optPBE-vdW predicts that RuGe in C2/m (+2% uniaxial strain along [001]) has a mean density of states in a window of roughly ±0.2 eV centred on EF of 0.771 states/eV per atom.

DFT-PBEsol gives MgGaF5 in C2/c a formation enthalpy of -2.98 eV per atom.

DFT-PBEsol predicts that YSc2In2N5 in R3m (+0.5% uniaxial strain along [0001]) has a hole conductivity effective mass (directional harmonic mean) of 0.411 m_0, a strain energy Es of 0.275 meV/atom and a uniaxial stress σ (positive in tension) of 1.607 GPa.

MACE-MPA-0 (machine-learned potential) predicts that Au2B2S2TeSe in C2 has a wavenumber of the lowest-lying optical phonon at the Brillouin zone centre (negative if imaginary) of 38.59 cm^-1.

EAM (force field) predicts that L12 AgCu3 in Pm-3m (remark: without LO-TO splitting) has a highest Γ-point phonon frequency of 226 cm^-1.

AM05 gives CaLiAs in P-6m2 (remark: doubtful: the gap is so narrow that the bands may be inverted) an average electron effective mass of 0.60 m_0.

HISS+SOC predicts that C10H8Br2F2N2Pd in P-1 has a calculated electronic band gap of 4.34 eV.

MACE-MPA-0 (machine-learned potential) predicts that La3Ru2NiSn3 in P-62m (remark: doubtful: the cell is unstable against strain in DFT) has an elastic stiffness constant C44 of 32.40 GPa and a VRH Poisson's ratio of 0.345.

DD-r2SCANH gives Sr2AgO2I in R-3m (on the lattice of Sr2AgO2Br) a calculated electronic band gap of 4.53 eV.

TM predicts that ZrTi2PdNi3P4 in Pm has a mean density of states in a window of roughly ±0.4 eV centred on EF of 0.437 states/eV per atom.

WC gives KMg4Bi3 in P4/mmm (remark: doubtful) an average electron effective mass of 0.04 m_0.

DFT (LDA) predicts that FePtPdCu in I-4m2 has a mean density of states in a window of roughly ±0.2 eV centred on EF of 0.531 states/eV per atom, an average electron speed at the Fermi level of 4.525 10⁵ m/s, a degree of spin polarisation around EF of -36.35 %, a maximum site-projected spin moment of 2.960 μB, a magnetocrystalline anisotropy energy density (positive for an easy axis) of -1.613 MJ/m³ and an orbital part of the moment on the most strongly magnetic element of 0.110 μB.

DFT (r2SCAN) gives PtCu3 in P4/nmm (-2.4% biaxial strain in the (001) plane) a mean density of states in a window of roughly ±0.2 eV centred on EF of 0.486 states/eV per atom and a mean in-plane stress (negative in compression) of -2.936 GPa.

PET-MAD-S 1.6 (machine-learned potential) gives Pt4Cu3 in I4/mmm a cell volume per atom of 13.8 Å³ per atom.

DFT (r2SCAN) predicts that Mn3CdGe2 in P6/mmm has a mean density of states in a window of roughly ±0.2 eV centred on EF of 0.422 states/eV per atom, a degree of spin polarisation around EF of -34.01 % and a maximum site-projected spin moment of 3.322 μB.

DFT-PBEsol gives Ag2ZnSnS4 (silver zinc tin sulfide) in P-42c a cell volume per atom of 22.3 Å³ per atom.